{"compound": "Cd4Mg3S6Se", "space_group": "No. 160", "method": "PBEsol", "CBM effective mass [m_0]": 0.18}
{"compound": "Sr3Ga3Ge2TaO14", "space_group": "No. 150", "system": "+1% (0001) biaxial strain", "method": "HSE06", "CBM effective mass [m_0]": 0.43}
{"compound": "C7H5NS5", "space_group": "No. 2", "system": "under uniaxial strain of -1.5% in the [100] direction", "method": "HISS", "CBM effective mass [m_0]": 1.59}
{"compound": "BaCuNiF6", "space_group": "No. 5", "method": "PBEsol", "remark": "doubtful: the gap is so narrow that the bands may be inverted", "CBM effective mass [m_0]": 8.94}
{"compound": "BeMg3S2Se2", "space_group": "R3m", "system": "-1.5% biaxial strain in the (10-10) plane", "method": "rSCAN", "CBM effective mass [m_0]": 0.27}
{"compound": "monoclinic AgCNS", "system": "under uniaxial strain of +1.5% in the [100] direction", "method": "r2SCAN", "CBM effective mass [m_0]": 0.74}
{"compound": "Ca2Al2O5", "space_group": "Ima2", "system": "at 8 GPa", "method": "HSE06", "CBM effective mass [m_0]": 0.49}
{"compound": "C4Si", "space_group": "R3m", "system": "+2.4% uniaxial strain along [0001], other dimensions held", "method": "r2SCAN", "CBM effective mass [m_0]": 0.43}